Calculated properties

cubic Cs₂RbYF₆ (Fm3̄m, cubic), conduction electrons; HSE06 + spin-orbit coupling; Seebeck coefficient (1e+18 cm⁻³ doping, 600 K): -489 μV K⁻¹; Seebeck coefficient (1e+19 cm⁻³ doping, 600 K): -293 μV K⁻¹; Seebeck coefficient (1e+20 cm⁻³ doping, 600 K): -120 μV K⁻¹